HSE06 (partly with r²SCAN force constants) + T-matrix and Boltzmann transport gives a Sn atom occupying a Zn lattice site (Sn_Zn) in indium gallium zinc oxide (R3m) (modeled as ordered, q = +2 defects at 1E20/cm³, 300 K, single-mode relaxation-time approximation, no phonon scattering by electrons or holes) (remark: the same calculation in r2SCAN missed its lab check on dopants that give free carriers; the defect's scattering is probably a little low; the real, disordered material conducts heat much less well) a phonon mean free path (below which 50% of the heat is carried) of 190 nm. HSE06 (partly with r²SCAN force constants) + T-matrix and Boltzmann transport gives a Mg atom occupying a Zr lattice site (Mg_Zr) in monoclinic zirconium dioxide (q = -2, defect density 1×10²⁰ cm⁻³, RTA at 300 K, without phonon-carrier scattering) (remark: the same calculation in r2SCAN missed its lab check on dopants that give free carriers; the defect's scattering is probably a little low; the host's anharmonic force constants fit less well than usual) a phonon mean free path (below which 50% of the heat is carried) of 22 nm.